Calculated properties

Ge3 Ni4 Pt1 (Pm, monoclinic) (on the lattice of Ni4SiGe3) was studied in DFT (PBE), where its N(E) within ~0.2 eV of EF equals 0.570 states/eV per atom.